DFT results

Formula & Symmetry & Case & Method & Remark & Result \\
\hline
W$_2$C & P$\bar{3}$1m, no. 162 & Ru impurity, element-rich limits at μ$_i$ = μ$_i$(pure element) or where a vacancy formation energy reaches zero, other compounds neglected & r2SCAN & this method missed its lab check & equilibrium activation energy for diffusion by the W vacancy mechanism, relative to its most stable site (W-rich limit) 4.02 eV; C-rich equilibrium activation enthalpy of diffusion via V_W, with its most stable site as the zero of energy 3.98 eV \\
WSi2 & I4/mmm & dissolved Ru, rich limits set by the pure elements or spontaneous vacancies, ignoring other compounds & r2SCAN & this method missed its lab check; may not be converged with the cell's size; this route is in doubt & equilibrium activation energy for diffusion by the W vacancy mechanism, relative to its most stable site (W-rich limit) 10.02 eV; Si-rich equilibrium activation enthalpy of diffusion via V_W, with its most stable site as the zero of energy 9.08 eV \\
WC & P$\bar{6}$m2, no. 187 & Co impurity, element-rich limits at μ$_i$ = μ$_i$(pure element) or where a vacancy formation energy reaches zero, other compounds neglected & optB86b-vdW on r2SCAN geometries & the same calculation in r2SCAN missed its lab check & equilibrium activation energy for diffusion by the W vacancy mechanism, relative to its most stable site (W-rich limit) 9.69 eV; W-rich equilibrium activation enthalpy of diffusion via V_C, with its most stable site as the zero of energy 6.82 eV; C-rich equilibrium activation enthalpy of diffusion via V_W, with its most stable site as the zero of energy 9.20 eV; equilibrium activation energy for diffusion by the C vacancy mechanism, relative to its most stable site (C-rich limit) 8.29 eV \\